We ran RPBE on a Ge3≡Ge• dangling bond near the HfO$_{2}$/Ge(001) interface (0.7 Å into the Ge from interface 2, the lower (001) face of Ge against HfO2, total charge 0, reaction: Ge-H + H′2 → Ge-H′ + HH′) (remark: one path at one site in one model; an end point may not be fully relaxed; not checked against measurements) and found that its final-state energy relative to the isolated neutral passivated site and gas-phase H$_{2}$ is 0.34 eV.